Crystal  Space group  Theory  R2SCAN gap without the coupling [eV]
monoclinic ordered Zr0.5Ti0.5S2  C2/m, no. 12  r2SCAN  0.58